Simulation summary

We ran r2SCAN on AgMnTeO6 [P-31c] and found that its average net Bader charge per Ag atom is 1.14 e, its average net Bader charge per Mn atom is 1.99 e, its average net Bader charge per Te atom is 3.39 e and its average net Bader charge per O atom is -1.09 e. We ran r2SCAN on Y2Rh2Ir3B4 [Fmmm] and found that its enthalpy of formation is -0.8 eV/atom. We ran r2SCAN on Y2ScCBi [P4/mmm] and found that its principal component of the electric field gradient at the carbon site is -0.27 ×10²¹ V/m², its C quadrupolar asymmetry parameter η_Q is 0.00, its principal component of the electric field gradient at the bismuth site is -18.7 ×10²¹ V/m², its Bi quadrupolar asymmetry parameter η_Q is 0.00, its magnitude of e²qQ/h at the Bi site is 191 MHz and its highest ν_NQR(Bi) is 31.8 MHz. When BaNiPdO4 [Imma] is calculated with r2SCAN+U, the mean atoms-in-molecules (AIM) basin volume for Ba is 24.6 Å3, the mean atoms-in-molecules (AIM) basin volume for Ni is 10.7 Å3, the mean atoms-in-molecules (AIM) basin volume for Pd is 12.0 Å3 and the mean atoms-in-molecules (AIM) basin volume for O is 12.4 Å3. We ran r2SCAN on SrCdPF [P4/nmm] and found that its ab-plane effective electron mass is 0.24 m₀ and its m_e* along c is 0.43 m₀. When MnNbSe4 [P2/m] is calculated with r2SCAN+rVV10, the modulus of rigidity (G) is 19.4 GPa, the Young modulus is 49.2 GPa, the Poisson ratio is 0.27, the density is 5.74 g/cm3, the hydrostatic bulk modulus is 31.0 GPa and the universal anisotropy is 2.1. We ran r2SCAN on Ti11Co4In9 [Cmmm] and found that its Ti–Co nearest-neighbor distance is 2.51 Å, its Co–In nearest-neighbor distance is 2.82 Å, its Ti–In nearest-neighbor distance is 2.85 Å and its nearest-neighbour Ti–Ti distance is 2.89 Å. We ran r2SCAN+rVV10 on SiSb [C2/m] and found that its Pugh ratio (K/G) is 1.40, its longitudinal elastic wave velocity (v_l) is 3.50 km/s, its sound velocity v_T (shear mode) is 2.11 km/s, its Debye sound velocity v_D is 2.34 km/s, its T_Debye is 229 K and its κ_L,min is 0.47 W/m·K. When Y2Cu2O2SeS [P4mm] is calculated with r2SCAN, the elastic tensor component C11 is 199 GPa, the elastic tensor component C12 is 51.7 GPa, the elastic tensor component C13 is 60.7 GPa, the elastic tensor component C33 is 124 GPa, the elastic tensor component C44 is 26.8 GPa and the elastic tensor component C66 is 50.5 GPa. We ran r2SCAN on WCoIr2 [Amm2] and found that its ħω_p is 2.66 eV, its root-mean-square Fermi velocity is 2.67 ×10⁵ m/s, its ρ·λ is 21.4 ×10⁻¹⁶ Ω m², its ω_p,min is 2.00 eV, its maximum plasma frequency is 3.24 eV and its resistivity scaling figure of merit ρλ for the best axis is 14.8 ×10⁻¹⁶ Ω m². We ran r2SCAN on Ta4ZnGe [P4/mcc] and found that its Ta-5d N(E_F) per eV per Ta atom is 0.67, its Zn-3d N(E_F) per eV per Zn atom is 0.025, its Ge-4s N(E_F) per eV per Ge atom is 0.010 and its Ge-4p N(E_F) per eV per Ge atom is 0.080. When ScInS3 [Cmc21] is calculated with r2SCAN+rVV10, the hole effective mass along the b axis is 0.35 m₀, the m*_h,∥c is 1.5 m₀ and the hole effective mass along the a axis is 1.5 m₀. We ran r2SCAN on Sr2RhHfO6 [C2/m] and found that its site-averaged Rh spin moment (incl. induced contributions) is 1 μ_B. When BeCdSn2P4 [I-4] is calculated with r2SCAN shifted to the HSE06 gap, the calculated absorption threshold measured from the band-gap energy is 0.08 eV, the E_onset (direct absorption, α = 10/μm) is 2.46 eV, the coefficient of direct absorption for 589 nm light is 4.3 per μm and the ideal solar conversion efficiency of a 0.5 micron thick PV cell without phonon-assisted absorption is 27.3 %. We ran r2SCAN on LiAlP4O12 [Pbcn] and found that its electron effective mass along the b axis is 0.54 m₀, its conduction-band effective mass along a is 0.54 m₀ and its m_e* along c is 0.61 m₀. When Zr3Rh2IrAl3 [P-62m] is calculated with r2SCAN, the (ρλ)_max (worst transport axis) is 22.8 ×10⁻¹⁶ Ω m².